First-principles data

Q: What does DFT-r2SCAN give for an O atom (bonded to 2 In, 1 Ga and 1 Zn; 3.48 Å from the defect) at interstitial H (charge -1; as H on metal; nearest metals Zn at 1.6 Å, In at 1.8 Å, Ga at 2.5 Å, Zn at 3.0 Å and In at 3.2 Å) in non-crystalline InGaZnO4 formed by cooling at 270 kelvin per picosecond (remark: such values missed their lab check; a learned potential made the glass; usually not the lowest form at this charge)?
A: The nuclear quadrupole coupling constant C_Q of ¹⁷O is -2.28 MHz and the η (EFG) is 0.89.